fluorinated wurtzite ZnO(10-10), with 11.9 F per nm², Ru atom (bonded to 4 O) of intact adsorbed RuO4, coverage 0.75 per nm² / r²SCAN+rVV10 (remark: the surface is metastable, as it has a lower form) / length of the shortest ruthenium–oxygen bond: 1.67 Å / length of the longest ruthenium–oxygen bond: 1.72 Å / height relative to the topmost heavy atom of the surface before adsorption: 0.7 Å